Simulation summary

Q: What does r2SCAN give for monoclinic Al2SeSTe (Cc, #9)?
A: The compression modulus is 29 GPa.

Task: estimate the HSE06 result for K2AuBr5 (C2/m).
Answer: avg. NN distance (Br) 2.604 Å

Task: estimate the r2SCAN result for the (10-10) surface of Y3RhGa3Sn2 (P-62m) (12.4 Å film).
Answer: average nearest-neighbor distance 2.754 Å, film thickness measured between the outermost atomic centers 10.74 Å and shortest interatomic distance 2.595 Å

Q: What does PET-OMat-S (machine-learned potential) give for Rh<sub>12</sub>Mn<sub>2</sub>WCr (I4/mmm)?
A: The compression modulus is 226 GPa.

Task: estimate the HISS result for In<sub>2</sub>ZnGeN<sub>4</sub> (100) (I-42m) (4.8 Å film).
Answer: VBM depth below vacuum 6.56 eV

Task: estimate the vdW-DF3-opt2 result for WPdP<sub>2</sub> (P6<sub>3</sub>/mmc) (remark: doubtful: it includes the strain energy of another functional's geometry).
Answer: E<sub>f</sub> -0.39 eV/atom

Q: What does PBEsol give for a neutral P-on-Zn antisite defect in Zn<sub>2</sub>PBr (P-4m2) (32-atom cell, from the pure elements)?
A: The energy of formation is 1.78 eV.

Q: What does rMGGAC give for Cs substituting for Ba in BaC<sub>2</sub> (C2/c) (25% Cs)?
A: The total spin moment m<sub>s</sub> of the cell is 0.999 Bohr magnetons and the largest local magnetic moment (spin contribution) is 0.121 Bohr magnetons.

Q: What does PBEsol give for a neutral Ga-on-Te antisite (site 6 of 6) in a sheet of InGa2Te3 (36-atom cell) (remark: doubtful)?
A: The WF is 4.67 eV.

Task: estimate the HISS result for Si substituting for Sn (5-fold site) in Sn<sub>3</sub>AuPd<sub>4</sub>Ba<sub>2</sub> (P-4m2) (16.7% Si).
Answer: density of states within about 0.4 eV of the Fermi energy 0.379 states/eV per atom

Q: What does PET-OMat-S (machine-learned potential) give for ZnCdSi2As4 (C2)?
A: The formation energy referenced to the I-42d phases of ZnSiAs<sub>2</sub> and CdSiAs<sub>2</sub> is 9.867 meV/atom.

Task: estimate the HISS result for a neutral Ir vacancy (next to 12 Ir) in Ir7In (Fm-3m) (32-atom cell).
Answer: density of states within about 0.4 eV of the Fermi energy 0.448 states/eV per atom